Simulation summary

We ran PBEsol on Rb3In2Sb2 (Immm) and found that its shear modulus is 9 GPa and its Young's modulus E is 24 GPa.

When Pd9ZnSb2 (P4/mmm) is calculated with HSE06, intrinsic part, bands filled at 300 K, the spin Hall conductivity σSH from the HSE06 hybrid functional is 254 ħ/e S/cm and the HSE06 spin Hall conductivity with spin polarization parallel to the spin current is 49 ħ/e S/cm.

When SiS (Cmc21) is calculated with r2SCAN+rVV10, the density is 2.26 g/cm3, the decomposition energy ΔEd (compound minus competing phases) is 76 meV atom⁻¹ and the atomisation energy per atom is 4.44 eV atom⁻¹. Measurements on SiS (phase not stated) find a density of 1.853 g/cm³ (288 K).

We ran r2SCAN+rVV10 on CN5O2Rb (Cc, no. 9) and found that its static relative permittivity is 4.2.

When the (01-18) face of yttrium nitride (Y3N2) (R-3m, no. 166) is calculated with r2SCAN+rVV10, the work function Φ is 2.41 eV.

We ran DD-r2SCANH with spin-orbit coupling on MgHg2CdSe4 (I-42m) and found that its calculated Eg is 1.21 eV.

We ran r²SCAN on hafnium carbide (Hf4C3) (C2/m, no. 12) and found that its formation energy from the elements is -0.97 eV atom⁻¹.

When thallium scandium selenide (TlScSe2) (R-3m, no. 166) is calculated with r2SCAN+rVV10, the calculated Eg (direct) is 1.35 eV.

When La3Pd4Ge4 (Immm) is calculated with Meep, on r2SCAN, the wire-grid polarizer extinction ratio at 248 nm is 28.3 dB and the optical transmission through the wire-grid polarizer (WGP) at 248 nm is 45 %.

When the (114) face of lead zirconium oxide (PbZrO4) (I41/a, no. 88) is calculated with r2SCAN+rVV10, the surface energy γ is 1.27 J/m^2.

We ran r2SCANh on langasite-type BNGS and found that its calculated Eg (direct) is 5.12 eV, its density is 5.06 g/cm3 and its decomposition energy ΔEd (compound minus competing phases) is -14 meV atom⁻¹.

We ran a learned potential on chalcopyrite zinc germanium phosphide (I-42d, no. 122) (pair: Ge Zn) and found that its minimum ΔE_swap for one atom pair (MLIP energies and geometries, no DFT relaxation) is 1.29 eV and its energy above the parent crystal of the most favorable other chemical ordering, from a machine-learning interatomic potential in cells optimized by it and not by DFT (smallest cells, or any if clearly below the parent) is 32 meV atom⁻¹.